Simulation summary

Crystal  Symmetry  System  Method  Remark  Result
CCHCHCHCHC adsorbate on Ir(111)  -  -  RPBE//rev-vdW-DF2  the same calculation in rev-vdW-DF2 missed its lab check  E_f (vs. CH4(g), H2(g)) 7.51 eV
Cu (111), bare  -  reaction Ru(dmbd)(CO)3 → Ru(dmbd)(CO)2* + CO* (Ru(dmbd)(CO)3 = tricarbonyl(2,3-dimethylbutadiene)ruthenium) at a full inhibitor layer of pyridine (bound by pyridine → C5H4N* + ½ H2; 4.7 per nm²), less one molecule per cell,, surface cell area 1.48 nm²  optB88-vdW//r²SCAN+rVV10  not checked against measurements  reaction energy with the products still adsorbed, referenced to the separated reactants -0.31 eV
pair of neutral Al and Co atoms in vacuum  -  lowest potential curve found, separated-atom asymptote set to zero  scalar-relativistic PBE0  not checked against measurements  pair interaction energy at an interatomic distance of 1.6 Å 2.418 eV; pair interaction energy at an interatomic distance of 1.8 Å 0.052 eV; pair interaction energy at an interatomic distance of 2 Å -0.987 eV
TaC (tantalum carbide)  Fm-3m  vacancy-mediated migration of Cu, substitutional on the C site, paired with V_C  r²SCAN  -  Bader charge on Cu at the saddle point -0.88 e; m_Cu at the TS 0.0 μ_B; saddle-point relaxation volume 12.0 Å^3; minimum Cu-C distance at the transition state 1.98 Å; minimum Cu-Ta distance at the transition state 2.38 Å
5-layer WSe2 slab with the stacking sequence AbA BcB AbA CaC AcA  -  bottom-up stacking notation, uppercase anions  LDA  not checked against measurements  average electrostatic potential at the atoms of layer 2 relative to those of layer 1 (layers numbered from the bottom) -49.4 mV; average electrostatic potential at the atoms of layer 3 relative to those of layer 2 (layers numbered from the bottom) 62.6 mV; average electrostatic potential at the atoms of layer 4 relative to those of layer 3 (layers numbered from the bottom) 64.6 mV; average electrostatic potential at the atoms of layer 5 relative to those of layer 4 (layers numbered from the bottom) -12.2 mV
aqueous cleavage of the Ge-Ge bond of Ge(OGeH3)3-GeH3 (a cluster model of germanium under its native oxide) by water  -  model with 3 extra explicit waters, reacting associatively in pure water  r²SCAN-D4/SMD//B3LYP-D4  this method missed its lab check  Gibbs free energy of the reactant complex relative to the separated reactants at 25 °C 7.4 kJ/mol; G_rel of the 1st intermediate (adduct, T = 25 °C, referenced to separated reactants) 74.3 kJ/mol; G(TS2) − G(separated reactants) for the Ge–Ge bond-breaking step at 25 °C 142.5 kJ/mol; Gibbs energy of the 2nd intermediate with respect to the infinitely separated reactants at 25 °C (bond ruptured, new group attached to the centre) 125.8 kJ/mol; relative free energy of TS3 (2 H transfers, 25 °C, isolated reactants = 0) 120.4 kJ/mol; ΔG_PC relative to isolated reactants (T = 25 °C) 9.3 kJ/mol
gas-phase dissociation Ta(NtBu)H3⁺ (rearranged) → TaH3⁺ + NtBu  -  -  ωB97M-V//ωB97X-D3(BJ)  not checked against measurements  E_diss at 0 K 6.23 eV
polar orthorhombic (space group No. 29) ZrO2 co-substituted with Y (6.25% of cation sites) and Ge (3.12% of cation sites) plus compensating O-site vacancies (1.56% of O sites)  -  cell relaxed to zero stress, single Zr29Y2GeO63 SQS, lowest-energy polarization inversion path found with no imposed uniformity, 32 f.u.  r²SCAN+rVV10  -  volume per cation site (TS) 34.28 Å^3; calculated band gap E_g (at the transition state) 4.14 eV
gaseous InCl2(NMe2)⁺  -  doublet, cation of: dichloro(dimethylamido)indium  ωB97X-D3(BJ)  -  E_ZPE 2.258 eV
the gas-phase dissociative ionization e⁻ + NbO(OMe) → NbO⁺ + OCH3 + 2 e⁻  -  -  ωB97M-V//ωB97X-D3(BJ)  not checked against measurements  thermodynamic threshold energy at 0 K 11.15 eV
gas-phase dissociative ionization e⁻ + Zr(NCO)(OMe)3 → Zr(NCO)(OMe)2 + OCH3⁺ (rearranged) + 2 e⁻  -  -  ωB97M-V//ωB97X-D3(BJ)  not checked against measurements  thermodynamic threshold energy at 0 K 12.05 eV
ion-pair production in the gas phase (e + SiFClI2 → SiClI2⁺ + F⁻ + e)  -  -  r²SCAN-D4//ωB97X-D3(BJ)  not checked against measurements  thermodynamic threshold energy at 0 K 10.33 eV